DFT results

compound	method	remark	segregation energy relative to the most stable site in bulk Rh (negative = favourable) [eV]
grain-boundary diffusion of Cl along the Σ11 (113)[1-10] symmetric tilt boundary of fcc Rh	r2SCAN meta-GGA	this method missed its lab check	-0.81